Ba$_2$PdTiO$_6$ (Fm$\bar{3}$m); r2SCAN+rVV10; ΔE$_f$ -2.58 eV atom⁻¹
MgZnS$_2$ (R3m); HSE06; ΔE$_f$ -1.26 eV atom⁻¹
WPoO$_6$ (R$\bar{3}$); r2SCAN+U; ΔE$_f$ -1.33 eV atom⁻¹
YHfPt$_6$ (R$\bar{3}$m); r2SCAN; ΔE$_f$ -1.12 eV atom⁻¹
Nb$_2$CSe$_2$ (P3m1); r2SCAN+rVV10; ΔE$_f$ -0.93 eV atom⁻¹
BaCaMgH6 (R3); r2SCAN; ΔE$_f$ -0.43 eV atom⁻¹
ScFe$_4$Co$_3$ (P4/mmm); r2SCAN; ΔE$_f$ -0.11 eV atom⁻¹
BaCaH$_4$ (Pnma); r2SCAN; ΔE$_f$ -0.58 eV atom⁻¹
Zr$_5$Sn$_4$ (P6$_3$/mcm); r2SCAN; ΔE$_f$ -0.65 eV atom⁻¹
Zn$_2$Sn$_2$SbP$_3$ (C2); r2SCAN+rVV10; ΔE$_f$ -0.19 eV atom⁻¹
LuScN$_2$ (R$\bar{3}$m); r2SCAN; ΔE$_f$ -2.10 eV atom⁻¹
RbF (P6$_3$/mmc); r2SCAN; ΔE$_f$ -2.81 eV atom⁻¹ [experimental value: RbF (Fm-3m): formation enthalpy -549.3 kJ/mol (298 K)]
NaHfTi$_2$N$_4$ (R3m); r2SCAN; ΔE$_f$ -1.61 eV atom⁻¹
Cd$_2$SnSF$_4$ (R$\bar{3}$m); r2SCAN; ΔE$_f$ -1.95 eV atom⁻¹
Sr2YGa2S6F (P-421m); r2SCAN+rVV10; ΔE$_f$ -1.88 eV atom⁻¹
TiMoCo$_2$Si$_2$ (Pmn2$_1$); r2SCAN; ΔE$_f$ -0.62 eV atom⁻¹
Cu$_7$Sn$_6$Bi$_3$ (R$\bar{3}$m); r2SCAN; ΔE$_f$ 0.07 eV atom⁻¹
Ba₂CuTeO₆ (I4/mmm); HSE06; ΔE$_f$ -1.85 eV atom⁻¹
Cs$_2$MgZrO$_4$ (I$\bar{4}$); r2SCAN; ΔE$_f$ -2.68 eV atom⁻¹
C$_3$Bi$_2$Se$_2$ (P$\bar{3}$m1); r2SCAN; ΔE$_f$ -0.11 eV atom⁻¹
Ba2GaTaO6 (Fm-3m); PBE0; ΔE$_f$ -2.85 eV atom⁻¹
In$_4$Sb$_3$As (P$\bar{4}$3m); r2SCAN+rVV10; ΔE$_f$ -0.23 eV atom⁻¹
Ta$_2$FeCoGeSb (I2$_1$2$_1$2$_1$); r2SCAN+rVV10; ΔE$_f$ -0.31 eV atom⁻¹
Zr$_3$TiTe$_2$ (P4mm); optB86b-vdW; ΔE$_f$ -0.57 eV atom⁻¹
Na$_2$CuV$_2$O$_8$ (P2$_1$); r2SCAN+U; ΔE$_f$ -1.83 eV atom⁻¹
W$_4$C$_3$O$_2$ (R$\bar{3}$m); r2SCAN; ΔE$_f$ -0.80 eV atom⁻¹
Eu4MgC3P2 (I-4m2); r2SCAN; ΔE$_f$ -0.61 eV atom⁻¹
ScZrCo$_2$Si$_2$ (P$\bar{6}$2m); r2SCAN; ΔE$_f$ -0.74 eV atom⁻¹
Ca$_{16}$AuTi$_{15}$O$_{46}$(O$_2$) (P1); r2SCANh; ΔE$_f$ -3.30 eV atom⁻¹
YHf$_2$Ir$_2$ (I4/mmm); r2SCAN; ΔE$_f$ -0.89 eV atom⁻¹
MnFeSb (F-43m); r2SCAN; ΔE$_f$ 0.01 eV atom⁻¹
LiCu$_3$ (P6$_3$/mmc); r2SCAN; ΔE$_f$ 0.00 eV atom⁻¹